Ta₃CrAl₂C₂ in P3m1, No. 156, biaxial ε_∥ = +1%, (0001) plane / DFT-PBEsol / density of states within about 0.2 eV of the Fermi energy: 0.425 states/eV per atom / strain energy: 3.078 meV per atom / mean biaxial stress (tension positive): 3.540 GPa